DFT results

hybrid DFT (HSE06) predicts that a Ca interstitial defect (Caᵢ) in Si (elemental silicon) (charge +1, spin 1/2, about C3v symmetry, nucleus: Si with 4 Si at 2.34 to 2.50 Å and 1 Ca at 2.83 Å, 2.83 Å from the atom with the most spin, mean of 3 alike) (remark: probably depends on the cell's size; the isotropic part lacks core polarization) has a ²⁹Si a_iso of -1.09 MHz and a ²⁹Si anisotropic HFCC A_aniso (A∥ = A_iso + 2A_aniso) of -4.06 MHz. hybrid DFT (HSE06) predicts that a vacancy of Si next to interstitial H in 4H-SiC (P63mc) (4H polytype, charge -2, spin 1/2, on the quasi-cubic site of Si, about C1 symmetry, nucleus: Si with 4 C at 1.83 to 1.90 Å, 1.83 Å from the atom with the most spin, the lower in isotropic coupling's size of 2 such) (remark: the isotropic part lacks core polarization) has a ²⁹Si a_iso of 32.0 MHz and a ²⁹Si anisotropic HFCC A_aniso (A∥ = A_iso + 2A_aniso) of 0.89 MHz. PBEsol on HSE06 geometries gives interstitial O in beta-Si3N4 (P63/m) (charge -1, spin 1/2, about Cs symmetry, nucleus: Si with 1 O at 1.76 Å and 4 N at 1.77 to 1.92 Å, 1.76 Å from the atom with the most spin) (remark: this charge is never the stable one; the isotropic part lacks core polarization) a ²⁹Si a_iso of 23.6 MHz and a ²⁹Si anisotropic HFCC A_aniso (A∥ = A_iso + 2A_aniso) of -0.38 MHz. PBEsol on HSE06 geometries gives a silicon–oxygen divacancy (V_Si–V_O) in α-quartz silicon(IV) oxide (P3₂21) (charge +1, spin 1/2, about C1 symmetry, nucleus: Si with 4 O at 1.57 to 1.90 Å, 1.9 Å from the atom with the most spin) (remark: this charge is never the stable one; the isotropic part lacks core polarization) a ²⁹Si a_iso of 9.04 MHz and a ²⁹Si anisotropic HFCC A_aniso (A∥ = A_iso + 2A_aniso) of -0.99 MHz.